DFT results

When NaSr4B3N6 in Im-3m, no. 229 is calculated with Boltzmann equation in r2SCAN, the wave-like tunneling fraction of the lattice thermal conductivity at 300 K from the Boltzmann transport equation with r2SCAN is 7.81 %, the κL,max/κL,min at 300 K (r2SCAN, BTE) is 1.00, the lowest directional κL at 300 K (r2SCAN, phonon BTE) is 3.87 W/(m K), the average relative linewidth ⟨Γ/ω⟩ at 300 K from the r2SCAN phonon Boltzmann equation is 3.50 % and the Tr(κL)/3 (r2SCAN, T = 300 K) is 3.87 W/(m K). We ran Boltzmann equation in r2SCAN on In2Si2O7 in P21/c, no. 14 and found that its wave-like tunneling fraction of the lattice thermal conductivity at 300 K from the Boltzmann transport equation with r2SCAN is 4.26 %, its κL,max/κL,min at 300 K (r2SCAN, BTE) is 1.33, its lowest directional κL at 300 K (r2SCAN, phonon BTE) is 6.12 W/(m K), its average relative linewidth ⟨Γ/ω⟩ at 300 K from the r2SCAN phonon Boltzmann equation is 1.64 %, its average κL at 300 K (BTE, r2SCAN) is 6.83 W/(m K) and its average lattice thermal conductivity at 300 K for a grain size of 20 nm (r2SCAN) is 2.59 W/(m K).